crystal, space group, functional, formation enthalpy [eV atom⁻¹]
Pd2Pt3Fe2, C2/m, r2SCAN meta-GGA, -0.2